GGA-PBEsol predicts that a neutral Pt vacancy (13-fold site) in SrCaPt8B2 (space group P-31m) (36-atom cell, from the pure elements) has a defect formation energy of 1.94 eV.
PET-MAD-S 1.6 (machine-learned potential) predicts that neutral P on the Cu site (P_Cu) (7-fold site) in La2Cu6P3 (space group P31m, trigonal) (33-atom cell, from the pure elements) has a defect formation energy of 0.71 eV.
LDA predicts that a neutral Ag-site vacancy (V_Ag) (site 2 of 7) in Ag14GaSn (space group Amm2, orthorhombic) (32-atom cell, from the pure elements) (remark: doubtful: it includes the strain energy of another functional's geometry) has a defect formation energy of 1.31 eV.
r²SCAN gives neutral Te on the Ga site (Te_Ga) (next to 1 In, 1 Se and 2 Te) in a sheet of ordered In0.75Ga0.25Te0.125Se0.875 (32-atom cell, from the pure elements) a defect formation energy of 2.18 eV.
HSE gives a neutral B-site vacancy (V_B) in BaGa2B2O7 (space group Cmcm, orthorhombic) (24-atom cell, from the pure elements) (remark: doubtful: it includes the strain energy of another functional's geometry) a defect formation energy of 11.19 eV.
GGA-PBEsol predicts that a neutral Sn-on-Se antisite in AgCu2SnSe4 (space group I-42m) (32-atom cell, from the pure elements) has a defect formation energy of 0.83 eV.
SevenNet-0 (machine-learned potential) predicts that a neutral Ir-site vacancy (V_Ir) (site 2 of 3) in La2Ir4CoAs3 (space group P-4m2, tetragonal) (30-atom cell, from the pure elements) has a defect formation energy of 0.61 eV.
PET-OMat-S (machine-learned potential) gives a neutral Al-site vacancy (V_Al) (next to 2 P and 2 Sb) in Al3P2Sb (space group Imm2, orthorhombic) (54-atom cell, from the pure elements) a defect formation energy of 2.61 eV.
HSE gives a neutral Cr vacancy (next to 4 Cr and 4 V) in VCr3 (space group Cmcm) (32-atom cell, V-rich) (remark: doubtful: it includes the strain energy of another functional's geometry) a defect formation energy of 3.55 eV.
rev-vdW-DF2 predicts that a neutral In-site vacancy (V_In) (site 1 of 5) in Ba2AgIn7 (space group P-4m2, tetragonal) (30-atom cell, from the pure elements) (remark: doubtful: it includes the strain energy of another functional's geometry) has a defect formation energy of 0.46 eV.
GGA-PBEsol gives neutral Ga on the Sb site (Ga_Sb) (next to 2 Al and 2 Ga) in Ga5Al2As3Sb4 (space group Imm2, orthorhombic) (28-atom cell, from the pure elements) (remark: doubtful) a defect formation energy of 1.30 eV.
HSE06+D3(BJ) predicts that neutral In on the Se site (In_Se) (site 4 of 4) in In3Se2S (space group P3m1, trigonal) (48-atom cell, from the pure elements) (remark: doubtful: it includes the strain energy of another functional's geometry) has a defect formation energy of 3.38 eV.
HSE predicts that neutral Ga on the Pd site (Ga_Pd) in Sc2Pd2Ga (space group Immm, orthorhombic) (30-atom cell, from the pure elements) (remark: doubtful: it includes the strain energy of another functional's geometry) has a defect formation energy of 1.03 eV.
GGA-PBEsol predicts that a neutral Se-site vacancy (V_Se) (site 3 of 3) in ordered GeS0.5Se0.5 (space group P3m1, trigonal) (48-atom cell, from the pure elements) has a defect formation energy of 2.36 eV.
HSE predicts that neutral Ge on the Pt site (Ge_Pt) in BaPtSnGe2 (space group I4mm, tetragonal) (25-atom cell, from the pure elements) (remark: doubtful: it includes the strain energy of another functional's geometry) has a defect formation energy of 2.12 eV.
PET-OMat-S (machine-learned potential) predicts that a neutral Cu-on-Al antisite in Pt2Cu2Al (space group R-3m) (35-atom cell, from the pure elements) has a defect formation energy of 0.03 eV.